[LDA] NiAs-type PtSn, -0.8% biaxial strain parallel to (11-20): DOS near EF (about ±0.2 eV) = 0.372 states/eV per atom, average band velocity magnitude at EF = 9.653 10⁵ m/s